Task: estimate the LAK result for spinel CuCr2Se4.
Answer: average DOS within approximately ±0.4 eV of the Fermi level 0.303 states/eV per atom, electron spin polarization in an energy window around EF 48.89 % and maximum atom-resolved spin moment 3.049 Bohr magnetons
Experiment gives it an ordered moment of 2.3179 μB (spinel, for Cr, 298 K, B site).

Task: estimate the r2SCAN+rVV10 result for Ta2Sn2S7Se (#156).
Answer: average DOS within approximately ±0.4 eV of the Fermi level 0.303 states/eV per atom

Q: What does AM05 give for Mn5FeC2 (#31)?
A: The average DOS within approximately ±0.4 eV of the Fermi level is 1.178 states/eV per atom.

Q: What does hybrid DFT (HSE06) give for Ta4ReWMnCr (#25)?
A: The average DOS within approximately ±0.4 eV of the Fermi level is 0.470 states/eV per atom.

Task: estimate the hybrid DFT (HSE06) result for Pt2NiAgAl8 (P2/m).
Answer: average DOS within approximately ±0.4 eV of the Fermi level 0.280 states/eV per atom

Q: What does DFT (r2SCAN) give for VCo5Ga6 (#71) (+2% biaxial strain in the (010) plane)?
A: The average DOS within approximately ±0.4 eV of the Fermi level is 0.469 states/eV per atom, the electron spin polarization in an energy window around EF is 9.16 % and the maximum atom-resolved spin moment is 1.749 Bohr magnetons.

Q: What does hybrid DFT (HSE06) give for Ti9Al3CN2 (#164)?
A: The average DOS within approximately ±0.4 eV of the Fermi level is 0.607 states/eV per atom.

Q: What does DFT (r2SCAN) give for BaSr3Sc2O6 (#5)?
A: The average DOS within approximately ±0.4 eV of the Fermi level is 0.235 states/eV per atom.

Task: estimate the DFT-PBEsol result for WRuIr2O8 (#35) (+1% uniaxial strain along [100]).
Answer: average DOS within approximately ±0.4 eV of the Fermi level 0.479 states/eV per atom

Task: estimate the DFT (LDA) result for Sn3Sb2Se6 (#162).
Answer: average DOS within approximately ±0.4 eV of the Fermi level 0.146 states/eV per atom

Q: What does r2SCAN-L give for PdNi6Sn4 (#156)?
A: The average DOS within approximately ±0.4 eV of the Fermi level is 0.588 states/eV per atom.

Task: estimate the vdW-DF-cx result for Mo4Rh8Co3Ni (#8).
Answer: average DOS within approximately ±0.4 eV of the Fermi level 0.899 states/eV per atom, electron spin polarization in an energy window around EF -2.78 % and maximum atom-resolved spin moment 0.711 Bohr magnetons

Task: estimate the DFT (LDA) result for RuFeCoGa (#111).
Answer: average DOS within approximately ±0.4 eV of the Fermi level 0.764 states/eV per atom, electron spin polarization in an energy window around EF 11.68 % and maximum atom-resolved spin moment 2.723 Bohr magnetons

Task: estimate the DFT-PBEsol result for SrBi3Fe3TiO12 (R3).
Answer: average DOS within approximately ±0.4 eV of the Fermi level 0.330 states/eV per atom, electron spin polarization in an energy window around EF -91.47 % and maximum atom-resolved spin moment 3.607 Bohr magnetons

Q: What does hybrid DFT (HSE06) give for Ta3AgAu (#8)?
A: The average DOS within approximately ±0.4 eV of the Fermi level is 0.462 states/eV per atom.

Q: What does hybrid DFT (HSE06) give for La4Bi3Te (#13) (-1% biaxial strain in the (100) plane)?
A: The average DOS within approximately ±0.4 eV of the Fermi level is 0.273 states/eV per atom, the E_strain is 1.808 meV atom⁻¹ and the mean in-plane normal stress in the tension-positive convention is -0.816 GPa.